Simulation summary

At the r²SCAN+rVV10 level, S-substituted bixbyite Y2O3(111) (9.3 O per nm² replaced by S, starting from the bare surface) (1.94 nm² surface cell) (remark: a rebuilt layer, which a real surface needn't reach; from a provisional projection) shows a mean ICOHP of the intact Y–O back bonds before modification, for surface Y bonded to 1 S of the added atoms of -3.65 eV and a bond-averaged ICOHP for intact back bonds from surface Y with 1 added S to neighboring O, after modification of -3.59 eV.
At the r²SCAN+rVV10 level, OH-terminated a-Al2O3 (rearranged) after substitution of Cl for 3.6 OH per nm² (1.11 nm² surface cell) (remark: a rebuilt layer, which a real surface needn't reach; from a provisional projection; one patch of a glass that a learned potential made) shows a mean ICOHP of the intact Al–O back bonds before modification, for surface Al bonded to 1 Cl of the added atoms of -5.59 eV.
At the r²SCAN+rVV10 level, initially bare rutile SnO2(110), after replacing 4.7 O per nm² by S (1.29 nm² surface cell) (remark: from a provisional projection; sensitive to the slab's thickness) shows a mean ICOHP of the intact Sn–O back bonds before modification, for surface Sn bonded to 1 S of the added atoms of -4.31 eV and a bond-averaged ICOHP for intact back bonds from surface Sn with 1 added S to neighboring O, after modification of -4.37 eV.
At the r²SCAN+rVV10 level, reconstructed SrO-terminated tetragonal SrTiO3(001) after hydroxylation, with bridging OH on two Sr and lattice OH, in which 0.8 OH per nm² have been replaced by F (1.21 nm² surface cell) (remark: from a provisional projection) shows a mean ICOHP of the intact Sr–O back bonds before modification, for surface Sr bonded to 1 F of the added atoms of -0.72 eV and a bond-averaged ICOHP for intact back bonds from surface Sr with 1 added F to neighboring O, after modification of -0.71 eV.